According to PBEsol with a finer k-mesh on r2SCAN+rVV10 geometries, the W/o-ZrO$_2$/W stack in short circuit ((001)-oriented Pca2_1 film, (110)-oriented metal) (8 cation planes thick, bcc W strained to fit the film, abrupt single-domain model, polarization counted from cubic fluorite, with 1 O removed for each outermost cation at its top interface, polarized toward the top interface) (remark: the same calculation in HSE06 missed its lab check) has an n-type SBH (polarization away from the interface) of 1.16 eV, an n-type SBH (polarization into the interface) of 0.41 eV, a hole Schottky barrier height with polarization pointing away from the interface of 2.69 eV and a p-type SBH (polarization into the interface) of 3.45 eV. At the RPBE on r2SCAN+rVV10 geometries level, a shorted capacitor of polar (Pca21) Hf0.5Zr0.5O2 (001) between RuAl(110) electrodes (8 cation planes thick, ordered alloy, CsCl-type RuAl strained to fit the film, abrupt single-domain model, polarization counted from cubic fluorite, with 1 O added for each outermost cation at its top interface, polarized toward the top interface) (remark: the same calculation in HSE06 missed its lab check) shows an n-type SBH (polarization away from the interface) of 1.43 eV, an n-type SBH (polarization into the interface) of 1.38 eV, a hole Schottky barrier height with polarization pointing away from the interface of 2.72 eV and a p-type SBH (polarization into the interface) of 2.77 eV. According to r2SCAN+rVV10, a shorted capacitor of polar (Pca21) Hf0.5Zr0.5O2 (001) between W(110) electrodes (8 cation planes thick, ordered alloy, bcc W strained to fit the film, abrupt single-domain model, polarization counted from cubic fluorite, with Ta in place of the metal of the electrode's first plane at its top interface, polarized away from the top interface) (remark: the same calculation in HSE06 missed its lab check) has an n-type SBH (polarization away from the interface) of 1.37 eV, an n-type SBH (polarization into the interface) of 2.04 eV, a hole Schottky barrier height with polarization pointing away from the interface of 3.25 eV and a p-type SBH (polarization into the interface) of 2.59 eV. According to RPBE on r2SCAN+rVV10 geometries, a zero-bias junction of w-Al$_{0.67}$Sc$_{0.33}$N(0001) with Ti-terminated TiN(111) on both sides (8 cation planes thick, ordered alloy with zigzag chains of the rarer cation, rock-salt TiN strained to fit the film, single domain, with Y in place of all the outermost cations at its top interface, polarized toward the top interface) (remark: the same calculation in HSE06 missed its lab check; the electrode is strained by up to 5.6%; an interface reacted) has an n-type SBH (polarization away from the interface) of 0.66 eV, an n-type SBH (polarization into the interface) of 0.94 eV, a hole Schottky barrier height with polarization pointing away from the interface of 2.36 eV and a p-type SBH (polarization into the interface) of 2.08 eV. According to HSE06 band edges on the r2SCAN+rVV10 line-up, a wurtzite-phase AlN (0001) layer between two grounded Ru (0001) contacts (8 cation planes thick, hcp Ru strained to fit the film, abrupt single-domain model, with 1/3 N added for each outermost cation at its top interface, polarized toward the top interface) (remark: this method missed its lab check) has an n-type SBH (polarization away from the interface) of 3.20 eV, an n-type SBH (polarization into the interface) of 3.07 eV, a hole Schottky barrier height with polarization pointing away from the interface of 2.47 eV and a p-type SBH (polarization into the interface) of 2.60 eV. At the PBEsol on r2SCAN+rVV10 geometries level, (0001)-oriented wurtzite Al$_{0.67}$Sc$_{0.33}$N between shorted (111)-oriented platinum electrodes (t = 8 cation planes, chain-ordered alloy with zigzag chains of the less abundant cation, fcc Pt lattice-matched to the film by strain, abrupt single-domain model, 1 ML Al replacing the outermost electrode plane at the top interface, P toward the top interface) (remark: the same calculation in HSE06 missed its lab check; an electrode reconstructed) shows an n-type SBH (polarization away from the interface) of 1.46 eV, an n-type SBH (polarization into the interface) of 1.09 eV, a hole Schottky barrier height with polarization pointing away from the interface of 1.25 eV and a p-type SBH (polarization into the interface) of 1.62 eV. At the PBEsol with a finer k-mesh on r2SCAN+rVV10 geometries level, a shorted capacitor of wurtzite Al0.86B0.14N (0001) between N-ended NbN(111) electrodes (8 cation planes thick, ordered alloy with zigzag chains of the rarer cation, rock-salt NbN strained to fit the film, single domain) (remark: the same calculation in HSE06 missed its lab check; an electrode reconstructed; an interface reacted) shows an n-type SBH (polarization away from the interface) of 3.03 eV, an n-type SBH (polarization into the interface) of 2.10 eV, a hole Schottky barrier height with polarization pointing away from the interface of 0.95 eV and a p-type SBH (polarization into the interface) of 1.89 eV. At the PBEsol on r2SCAN+rVV10 geometries level, a Pca2_1-phase Hf$_{0.5}$Zr$_{0.5}$O$_2$(001) slab between two TaC(001) contacts held at the same potential (t$_{FE}$ = 8 cation layers, ordered cations, B1-TaC strained to the FE lattice, abrupt monodomain model, P vs. cubic fluorite) (remark: the same calculation in HSE06 missed its lab check; the electrode is strained by up to 5.3%) shows an n-type SBH (polarization away from the interface) of 2.53 eV, an n-type SBH (polarization into the interface) of 1.08 eV, a hole Schottky barrier height with polarization pointing away from the interface of 1.53 eV and a p-type SBH (polarization into the interface) of 2.98 eV. According to TASK on r2SCAN+rVV10 geometries, a shorted capacitor of polar (Pca21) Hf0.5Zr0.5O2 (001) between Ta-ended TaN(111) electrodes (8 cation planes thick, ordered alloy, rock-salt TaN strained to fit the film, abrupt single-domain model, polarization counted from cubic fluorite, with 1/2 O added and 1/2 H added for each outermost cation at its top interface, polarized toward the top interface) (remark: the same calculation in HSE06 missed its lab check; an electrode reconstructed) has an n-type SBH (polarization away from the interface) of 1.26 eV, an n-type SBH (polarization into the interface) of 1.62 eV, a hole Schottky barrier height with polarization pointing away from the interface of 4.08 eV and a p-type SBH (polarization into the interface) of 3.72 eV. According to PBEsol with a finer k-mesh on r2SCAN+rVV10 geometries, a shorted capacitor of polar (Pca21) Hf0.5Zr0.5O2 (001) between N-ended TiN(111) electrodes (8 cation planes thick, ordered alloy, rock-salt TiN strained to fit the film, abrupt single-domain model, polarization counted from cubic fluorite, with 1/2 O added and 1/2 H added for each outermost cation at its top interface, polarized toward the top interface) (remark: the same calculation in HSE06 missed its lab check; an electrode reconstructed) has an n-type SBH (polarization away from the interface) of 1.87 eV, an n-type SBH (polarization into the interface) of 2.11 eV, a hole Schottky barrier height with polarization pointing away from the interface of 2.17 eV and a p-type SBH (polarization into the interface) of 1.93 eV. According to TASK on r2SCAN+rVV10 geometries, a short-circuited TiN(111)/HfO$_2$(001)/TiN(111) capacitor with a polar Pca2_1 film and Ti-terminated electrodes (8 cation planes thick, rock-salt TiN strained to fit the film, abrupt single-domain model, polarization counted from cubic fluorite, with 1/2 O removed and 1/2 N added for each outermost cation at its top interface, polarized toward the top interface) (remark: the same calculation in HSE06 missed its lab check; a band edge is near the Fermi level in r2SCAN+rVV10, so carriers may spill into the film; electrons in the film probably pin an interface's barrier) has an n-type SBH (polarization away from the interface) of 1.39 eV, an n-type SBH (polarization into the interface) of 0.26 eV, a hole Schottky barrier height with polarization pointing away from the interface of 4.41 eV and a p-type SBH (polarization into the interface) of 5.54 eV. According to RPBE on r2SCAN+rVV10 geometries, (0001)-oriented wurtzite Al$_{0.67}$Sc$_{0.33}$N between shorted (110)-oriented tungsten electrodes (8 cation planes thick, ordered alloy with zigzag chains of the rarer cation, bcc W strained to fit the film, abrupt single-domain model, with 1/3 N removed for each outermost cation at its top interface, polarized away from the top interface) (remark: the same calculation in HSE06 missed its lab check) has an n-type SBH (polarization away from the interface) of 0.84 eV, an n-type SBH (polarization into the interface) of 1.32 eV, a hole Schottky barrier height with polarization pointing away from the interface of 2.15 eV and a p-type SBH (polarization into the interface) of 1.66 eV. At the TASK on r2SCAN+rVV10 geometries level, a T-phase (P4mm) KNbO$_3$ (001) layer between two grounded Ir (001) contacts (16 cation layers, NbO$_2$-terminated bottom and KO-terminated top, fcc Ir strained to match the film, abrupt interfaces, single domain, polarization up after spontaneous reversal from down) (remark: the same calculation in HSE06 missed its lab check; sensitive to the k-mesh; a band edge is near the Fermi level in r2SCAN+rVV10, so carriers may spill into the film) shows an n-type SBH (polarization away from the interface) of 0.38 eV, an n-type SBH (polarization into the interface) of 0.09 eV, a hole Schottky barrier height with polarization pointing away from the interface of 2.06 eV and a p-type SBH (polarization into the interface) of 2.35 eV. According to HSE06 band edges on the r2SCAN+rVV10 line-up, a shorted capacitor of polar (Pca21) Hf0.5Zr0.5O2 (001) between Mo(110) electrodes (8 cation planes thick, ordered alloy, bcc Mo strained to fit the film, abrupt single-domain model, polarization counted from cubic fluorite, with Ti in place of the metal of the electrode's first plane at its top interface, polarized toward the top interface) (remark: this method missed its lab check; a band edge is near the Fermi level in r2SCAN+rVV10, so carriers may spill into the film; electrons in the film probably pin an interface's barrier) has an n-type SBH (polarization away from the interface) of 1.88 eV, an n-type SBH (polarization into the interface) of 0.73 eV, a hole Schottky barrier height with polarization pointing away from the interface of 3.87 eV and a p-type SBH (polarization into the interface) of 5.01 eV. At the RPBE on r2SCAN+rVV10 geometries level, the bottom Pt(111) / wurtzite Al$_{0.67}$Sc$_{0.33}$N (0001) / top W(110) capacitor at short circuit (8 cation planes thick, ordered alloy with zigzag chains of the rarer cation, fcc Pt and bcc W strained to fit the film, abrupt single-domain model, polarized toward the top interface) (remark: the same calculation in HSE06 missed its lab check; an electrode reconstructed) shows an n-type SBH (polarization away from the interface) of 1.60 eV, an n-type SBH (polarization into the interface) of 1.28 eV, a hole Schottky barrier height with polarization pointing away from the interface of 1.28 eV and a p-type SBH (polarization into the interface) of 1.60 eV. According to TASK on r2SCAN+rVV10 geometries, a shorted capacitor of polar (Pca21) HfO2 (111) between Ru(0001) electrodes (8 cation planes thick, hcp Ru strained to fit the film, abrupt single-domain model, polarization counted from cubic fluorite) (remark: the same calculation in HSE06 missed its lab check) has an n-type SBH (polarization away from the interface) of 2.59 eV, an n-type SBH (polarization into the interface) of 2.86 eV, a hole Schottky barrier height with polarization pointing away from the interface of 3.23 eV and a p-type SBH (polarization into the interface) of 2.96 eV.